{"compound": "amorphous InGaZnO4 cooled from the melt at 3 K/ps", "system": "O atom (bonded to 1 Ga and 2 Zn; 2.00 Å from the defect) at interstitial H (charge +1; as a hydroxyl; nearest metals Zn at 2.4 Å, In at 2.6 Å, In at 2.7 Å, Zn at 2.9 Å and Zn at 3.0 Å)", "method": "DFT-r2SCAN", "remark": "not checked against measurements; a learned potential made the glass; without the cell's charged background, about 0.2 eV higher per unit of positive charge; with the core hole its sign may differ", "initial-state contribution to the O 1s binding energy shift from the average over O atoms in the defect-free film [eV]": 0.40, "initial-state O 1s core-level binding energy shift relative to the same atom in the defect-free structure [eV]": 0.27}
{"compound": "amorphous Ta2O5 surface with an OH density of 4.7 nm⁻²", "system": "reaction O-H* + MoF6 → O-MoF5* + HF, supercell area 1.27 nm², p_gas = 10 Pa", "method": "transition-state theory on ωB97M-V//r2SCAN+rVV10", "remark": "r2SCAN+rVV10 missed its lab check on sticking probabilities; a lower path may exist; a proton moves first, over the path's highest saddle; includes a surface proton's move; one patch of a glass that a learned potential made; other bonds change too; the slab has a lower form", "log10 of the net rate per site in s⁻¹ at 150 °C, for this reaction in the absence of competing ones": 4.2, "log10 of the net rate per site in s⁻¹ at 250 °C, for this reaction in the absence of competing ones": 4.2, "log10 of the net rate per site in s⁻¹ at 350 °C, for this reaction in the absence of competing ones": 3.9, "log10 of the net rate per site in s⁻¹ at 450 °C, for this reaction in the absence of competing ones": 3.5}
{"compound": "otherwise hydrogen-terminated silicon (001)-(2×1) with one carbon atom in the nearest equivalent top site not bonded to the reaction site", "system": "reaction SiHCl3(g) → SiHCl2* + Cl* (dissociative adsorption) at the two atoms of one dimer (bare Si and bare Si), 2.36 nm² surface cell", "method": "transition-state theory on rev-vdW-DF2//r2SCAN+rVV10", "remark": "r2SCAN+rVV10 missed its lab check on barriers", "log10 r (r in s⁻¹ per free site), from the gas phase at 1 Torr and 400 °C": 1.9, "log10 r (r in s⁻¹ per free site), from the gas phase at 1 Torr and 600 °C": 1.8, "log10 r (r in s⁻¹ per free site), from the gas phase at 1 Torr and 800 °C": 1.8, "log10 r (r in s⁻¹ per free site), from the gas phase at 1 Torr and 1000 °C": 1.8, "log k (base 10, s⁻¹) referenced to the adsorbed state, T = 400 °C": 9.9, "log k (base 10, s⁻¹) referenced to the adsorbed state, T = 600 °C": 10.4}
{"compound": "SiO2-on-silicon system with (111) substrate orientation", "system": "O atom (bonded to 2 Si at 1.63 to 1.67 Å with an angle of 138°; 3.7 Å from the defect's centre; 0.8 Å into the amorphous SiO2 from the interface) at a Si dangling bond (backed by three Si, a centre of the Pb family) (charge -1; 0.4 Å into the Si from the interface) in a stack", "method": "PBEsol ΔSCF on HSE06 geometries", "remark": "atoms' shifts narrowly missed their lab check; one small model of the interface", "O 1s core-level shift (CLS) referenced to the same atom in the defect-free cell [eV]": -0.41, "initial-state contribution to the O 1s core-level shift relative to the same atom without the defect [eV]": -0.40, "O 1s ΔBE, final-state part (with defect minus without, same atom) [eV]": -0.01}
{"compound": "wurtzite Al0.75Sc0.25N with Be on 12.5% of the cation sites and compensating vacancies on 4.17% of the N sites", "system": "zero external stress, random alloy modelled by one Al30Sc12Be6N46 SQS", "method": "DFT-HSE06", "remark": "not checked against measurements", "lattice parameter a [Å]": 3.203, "unit-cell parameter c [Å]": 4.969}
{"compound": "an isolated pair of neutral Y and Lu atoms", "system": "lowest electronic state found, classical scattering by the repulsive part of the potential, by centre-of-mass energy", "method": "scalar-relativistic PBE0", "remark": "not checked against measurements", "momentum-transport cross section for collisions at 100 eV [Å²]": 4.98, "momentum-transport cross section for collisions at 300 eV [Å²]": 3.19, "momentum-transport cross section for collisions at 1000 eV [Å²]": 1.81, "momentum-transport cross section for collisions at 3000 eV [Å²]": 1.01}
{"compound": "free-standing rhombohedral (R3) HfO2(111) slab with 5 cation layers", "system": "indexed on a 5.1 × 5.1 × 5.1 Å cell, in-plane lattice relaxed, with areas as cut, bare, faces named by its polarization as cut", "method": "PBEsol on r2SCAN+rVV10 geometries", "remark": "not checked against measurements; the film left that phase as it relaxed, and what it became depends on the search", "surface excess energy per unit area relative to the parent crystal, averaged over both sides [J/m²]": 0.935, "E − E(bulk monoclinic P21/c) [meV per cation]": 449.6, "E_vac(P+ face) − E_vac(P− face) [eV]": -2.18}
{"compound": "hexagonal Be1 O1", "space_group": "P6_3mc", "system": "I2-type BSF on (0001), 2% biaxial compressive strain in the plane", "method": "DFT-r2SCAN", "excess volume per unit fault area, ΔV/A [Å]": 0.006, "electron potential-energy step across the fault, towards the cation face [eV]": -0.209}
{"compound": "indium gallium oxide (amorphous, 1 In per 5 Ga)", "system": "Ga atom (bonded to 4 O; to 5 O without the defect; 2.14 Å from the defect) at an O vacancy (charge +2; the missing O was bonded to 3 Ga; nearest metals Ga at 2.1 Å, Ga at 2.6 Å, Ga at 2.7 Å, Ga at 3.1 Å and Ga at 3.4 Å)", "method": "DFT-r2SCAN", "remark": "such values missed their lab check; a learned potential made the glass; includes a lasting rearrangement of the glass", "⁷¹Ga quadrupolar coupling constant C_Q [MHz]": -21.8, "asymmetry parameter of the nuclear quadrupole interaction": 0.68}
{"compound": "Ga1 N1", "system": "Ru_Ga, M_tot = 0 μ_B at q = +1, M_tot = 1 μ_B at q = 0", "method": "DD-r2SCAN", "E(+/0) - E_VBM [eV]": 2.57, "E_CBM - E(+/0) [eV]": 1.12}
{"compound": "an intermediate of the gas-phase oxidative addition Ir(MeCp) + CH4 → IrH(MeCp)(CH3)", "system": "triplet, with both the old and the new bonds", "method": "ωB97X-D3(BJ)", "ΔS(298 K, 1 bar) relative to separated reactants [J/(mol K)]": -133.7, "length of the additional Ir-H bond between the two reactants [Å]": 1.99, "Ir-H Mayer bond order (extra bond between the reactants)": 0.17, "Hirshfeld charge of the first reactant fragment [e]": -0.10, "net unpaired spin population on the atoms from the first reactant": 1.85}
{"compound": "SiF3N(CH3)2(ads) → SiF2N(CH3)2(ads) + F(ads) on CoSi(100) with mixed Co/Si termination", "method": "rev-vdW-DF2", "remark": "not checked against measurements", "energy of reaction with all species adsorbed separately [eV]": -0.72}
{"compound": "(111) facet of CdF2", "system": "reaction Cd(CH3)* + F* → Cd vacancy + CdF(CH3)(g) at a top Cd atom (originally bonded to 7 F), 1.50 nm² surface cell", "method": "r2SCAN+rVV10", "remark": "not checked against measurements; a state may be metastable", "E_des(etch product) [eV]": 3.11}
{"compound": "α-cristobalite SiO2(101) with 4.9 single silanols per nm²", "system": "C atom (in C8H13HfO; bonded to 3 H and C) of the adsorbed product of the step O-H* + Hf(MeCp)2Me(OMe) → O-Hf(MeCp)Me(OMe)* + MeCpH, coverage 0.61 per nm²", "method": "r2SCAN ΔSCF on r2SCAN+rVV10 geometries", "remark": "its lab check passed, but had no case like this; the product may have lower forms", "BE(C 1s) relative to E_vac of the surface prior to adsorption (single-line experimental calibration) [eV]": 290.86}
{"compound": "gas-phase reaction NiF2 → NiF + F", "method": "a collision-limit estimate on CCSD(T)//PBE0-D3(BJ)", "remark": "not checked against measurements; the program warned about an electronic state; a large T1 diagnostic", "maximum possible log10 k∞ at 200 °C, k∞ in s⁻¹": -38.9, "maximum possible log10 k∞ at 300 °C, k∞ in s⁻¹": -29.2, "maximum possible log10 k∞ at 400 °C, k∞ in s⁻¹": -22.3}
{"compound": "dimerized Si(100) (2×1) with a monolayer of H, one on each dimer atom", "system": "N atom (in C10H24MoN3; bonded to 2 C and Mo) of the adsorbed product of the step Si-H* + Mo(NtBu)2(NMe2)2 → Si-Mo(NtBu)2(NMe2)* + HNMe2, surface concentration Γ = 0.85 nm⁻²", "method": "PBEsol ΔSCF on r2SCAN+rVV10 geometries", "remark": "not checked against measurements; the product may have lower forms", "core-level N 1s binding-energy shift (relative to N bonded to 2 C and Mo in gaseous Mo(NtBu)2(NMe2)2) [eV]": 0.13}
{"compound": "reaction cyclo[CH2CH2CH2CHCHCH]* → chd* + H* on Si-terminated C54-TiSi2(111)", "system": "chd: 1,3-cyclohexadiene", "method": "rev-vdW-DF2", "remark": "not checked against measurements", "energy of reaction with all species adsorbed separately [eV]": 0.37}
{"compound": "Ni4/Mo(110)", "system": "lowest total energy among the structures sampled, no cluster-surface reaction", "method": "RPBE", "remark": "the same calculation in r2SCAN+rVV10 missed its lab check", "binding energy per atom relative to isolated adatoms (positive = bound) [eV]": 0.18, "detachment energy of one atom to an isolated adatom [eV]": 0.26, "formation energy per metal atom (reference: bulk metal) [eV]": -0.14, "binding energy per atom relative to free atoms (positive = bound) [eV]": 4.28, "energy to split into supported clusters of 2 and 2 atoms [eV]": 0.33}
{"compound": "reaction Al(CH3)2(Cp)* → Al(CH3)(Cp)* + CH3* on Al-terminated Al3Ta(110)", "method": "r2SCAN+rVV10//rev-vdW-DF2", "remark": "the same calculation in rev-vdW-DF2 missed its lab check; only an estimate, as no saddle converged", "barrier height from the adsorbed reactant to the transition state [eV]": 0.61, "apparent activation barrier, referenced to the gas-phase reactant [eV]": -1.07}
{"compound": "gas-phase ion-pair formation e⁻ + CuCp(C2Me2) → Cu(C2Me2)⁺ + Cp⁻ + e⁻", "system": "C2Me2: 2-butyne", "method": "B2GP-PLYP-D3(BJ)//ωB97X-D3(BJ)", "remark": "not checked against measurements", "thermodynamic threshold (T = 0 K) [eV]": 7.58}
{"compound": "the gas-phase reaction V(OEt)4 + NH3 → V(NH2)(OEt)3 + EtOH", "method": "transition-state theory on ωB97M-V//PBE0-D3(BJ)", "remark": "not checked against measurements; the barrier from the reactants' complex may be much higher", "log10 of the pseudo-first-order rate constant in s⁻¹ at 100 Pa of co-reactant and 200 °C": -4.8, "log10 of the pseudo-first-order rate constant in s⁻¹ at 100 Pa of co-reactant and 300 °C": -3.7, "log10 of the pseudo-first-order rate constant in s⁻¹ at 100 Pa of co-reactant and 400 °C": -2.8}
{"compound": "adsorbate-free Rh(111)", "system": "surface Rh atom (bonded to 9 Rh, and to S of the adsorbate; 0.1 Å above the adsorbate-free surface's top heavy atom) beside reacted thiophene (rearranged), surface concentration Γ = 1.01 nm⁻²", "method": "RPBE ΔSCF on r2SCAN+rVV10 geometries", "remark": "its lab check passed, but had no case like this; other products may be lower", "Rh 3d5/2 BE (vs. EF, one-point calibration to experiment) [eV]": 307.11, "ΔBE(Rh 3d5/2) vs. the substrate peak [eV]": -0.11}
{"compound": "Pt(111)-supported Pt2 cluster", "system": "before reaction with the surface", "method": "RPBE", "remark": "the same calculation in r2SCAN+rVV10 missed its lab check", "energy of the heaped or upright form less the flat-lying form [eV]": 1.62}
{"compound": "lone Au atom on a free-standing 1H-MoS2 sheet, one layer thick, with Re substituting for one Mo", "method": "r2SCAN+rVV10", "remark": "not checked against measurements", "trans-sheet penetration energy barrier measured from the as-landed position [eV]": 5.34}